Simulation summary

optB86b-vdW run on tetragonal Mg5PdIn in P4/mmm, tetragonal, Ag(In) defect, site fraction 1/4 finished: average DOS within approximately ±0.4 eV of the Fermi level = 0.380 states/eV per atom
vdW-DF3-opt2 run on tetragonal Pd5Cu4 (110) in I4/mmm, tetragonal, 22.7 Å slab (remark: doubtful: it includes the strain energy of another functional's geometry) finished: surface energy σ = 1.83 J m⁻²
DFT (r2SCAN) run on triclinic Sr2ZnAsBi in P-1, triclinic, Cs(Sr) defect (3-fold site), site fraction 1/12 finished: a-axis length = 4.507 angstrom, unit-cell edge length b = 7.729 angstrom, cell parameter along the c axis = 9.834 angstrom, avg. dopant–NN distance (3 neighbors) = 3.416 angstrom, per-atom volume change ΔV/V_0 = 2.443 %
r²SCAN+rVV10 run on trigonal Zr2Pd3NiAl2 (11-20) in P3m1, trigonal, 4.2 Å slab finished: average DOS within approximately ±0.2 eV of the Fermi level = 0.761 states/eV per atom
hybrid DFT (HSE06) run on hexagonal BaPdIn (10-10) in P-62m, hexagonal, 13.4 Å slab finished: vacuum work function = 1.97 eV
optB86b-vdW run on trigonal Sn3PtS6Se2 in P3m1, trigonal, Sb(Se) defect (next to 3 Pt), site fraction 1/6 (remark: doubtful) finished: total magnetization of the cell = 0.005 μ_B, maximum local spin moment = 0.001 μ_B
optB88-vdW run on cubic Li2CdGe in Fm-3m, cubic, neutral V(Ge) defect, 32-atom supercell (remark: doubtful) finished: average DOS within approximately ±0.4 eV of the Fermi level = 0.299 states/eV per atom
DFT (LDA) run on cubic palladium triphosphide in Im-3, cubic, As(P) defect, site fraction 1/24 (remark: doubtful: it includes the strain energy of another functional's geometry) finished: substitutional energy = 0.34 eV
r²SCAN+D3(BJ)-ATM run on monoclinic MgAl2GeN4 in Pm, monoclinic, neutral Mg(Ge) defect, 32-atom supercell finished: total magnetization of the cell = 2 μ_B, maximum local spin moment = 0.731 μ_B
DFT (r2SCAN) run on beta-mercuric sulfide in F-43m, cubic, Ta(Hg) defect, site fraction 1/16 finished: a-axis length = 5.951 angstrom, avg. dopant–NN distance (4 neighbors) = 2.360 angstrom, per-atom volume change ΔV/V_0 = 0.625 %
DFT (LDA) run on tetragonal ordered SrMg0.5Zn0.5 in P4/mmm, tetragonal finished: average DOS within approximately ±0.4 eV of the Fermi level = 0.804 states/eV per atom
DFT (PBEsol) run on hexagonal Au2Ga2Sb in P63/mmc, hexagonal finished: volume = 20.6 Å³ per atom
hybrid DFT (HSE06) run on tetragonal RbLiZnO2 (100) in I-4m2, tetragonal, 7.0 Å slab finished: surface energy σ = 0.62 J m⁻²
SCAN+rVV10 run on triclinic CsLiCdO2 (010) in P-1, triclinic, 11.2 Å slab finished: conduction band minimum below the vacuum level = 2.14 eV
BEEF-vdW run on cubic TiIrCoAl in F-43m, cubic, Cu(Ir) defect, site fraction 1/8 (remark: doubtful: it includes the strain energy of another functional's geometry) finished: substitutional energy = 1.80 eV
DFT (r2SCAN) run on rhombohedral V3Mo3Si2 in R32, rhombohedral, Al(Si) defect, site fraction 1/8 finished: average DOS within approximately ±0.4 eV of the Fermi level = 0.511 states/eV per atom
hybrid DFT (HSE06) run on Ba2CuZn in P63/mmc, Cd substituting for Cu, 1 in 8 (remark: doubtful) finished: substitutional energy = -0.15 eV
TM run on SrAl2Te4 in Cccm, neutral Te vacancy (site 2 of 2), 28-atom cell, from the pure elements (remark: doubtful: it includes the strain energy of another functional's geometry) finished: ΔE_f = 2.92 eV
DFT (PBEsol) run on orthorhombic TaRuPtPd in Pmmm, orthorhombic, neutral O(i) defect, 32-atom supercell, referenced to the pure elements finished: ΔE_f = 0.36 eV
BEEF-vdW run on trigonal Hf3Sn2S3Se7 in P3m1, trigonal, neutral V(Se) defect (site 5 of 7), 45-atom supercell, referenced to the pure elements (remark: doubtful: it includes the strain energy of another functional's geometry) finished: ΔE_f = 0.87 eV
PET-MAD-S 1.6 (machine-learned potential) run on monoclinic SrZn3 in C2/m, monoclinic, Al(Zn) defect (site 3 of 3), site fraction 1/27 finished: substitutional energy = -0.12 eV
PBEsol+DMFT run on NbCo2 in P63/mmc finished: computed band gap E_g = 0.00 eV; vs expt.: NbCo2 (MgCu2 type, Fd-3m): band gap 0 eV (a metal, no gap)
DFT (LDA) run on orthorhombic In3Al3P5As in Pmm2, orthorhombic, neutral As(P) defect (site 4 of 5), 24-atom supercell finished: computed largest gap near E_F = 1.151 eV, computed gap between the highest occupied and lowest unoccupied levels = 1.151 eV
r²SCAN+rVV10 run on Bi3Se4 in R-3m, I substituting for Se (6-fold site), 1 in 16 finished: average DOS within approximately ±0.4 eV of the Fermi level = 0.411 states/eV per atom
DFT (LDA) run on stannite Cu2CdSiTe4 in I-42m, Ag substituting for Cu, 1 in 8 finished: substitutional energy = 0.09 eV
DFT (r2SCAN) run on rhombohedral SrBi2Al2O7 in R32, rhombohedral, Ge(Al) defect, site fraction 1/8 finished: a-axis length = 5.435 angstrom, cell parameter along the c axis = 23.28 angstrom, avg. dopant–NN distance (4 neighbors) = 1.756 angstrom, per-atom volume change ΔV/V_0 = -0.297 %
optB88-vdW run on tetragonal KRbLi2Te2 in P4mm, tetragonal finished: electron effective mass m* = 0.22 mₑ
DFT (LDA) run on orthorhombic BeZnS2 (100) in Pna21, orthorhombic, 6.2 Å slab finished: computed smallest valence-to-conduction band gap at the same k-point = 3.067 eV
DFT (r2SCAN) run on monoclinic ordered AlAs0.5Sb0.5 in Cm, monoclinic, Se(Sb) defect (site 1 of 3), site fraction 1/8 finished: substitutional energy = -1.36 eV
hybrid DFT (HSE06) run on TlCdCrCl6 in P312, neutral Cd-on-Cl antisite, 27-atom cell, from the pure elements finished: ΔE_f = 2.40 eV
TASK run on SrBi2O6 in P-31m, Nb substituting for Bi, 16.7% Nb finished: strong-absorption edge at α = 10 × 10⁴ cm⁻¹ = 3.174 eV, optical reflectance for 589 nm light = 12.82 %, n(589 nm) = 2.115, k (589 nm) = 0.000, n(193 nm) = 1.712, k (193 nm) = 0.717
DFT (LDA) run on B20 RuGe in P213, cubic, Cl(Ge) defect, site fraction 1/16 (remark: doubtful) finished: total magnetization of the cell = 0.357 μ_B, maximum local spin moment = 0.045 μ_B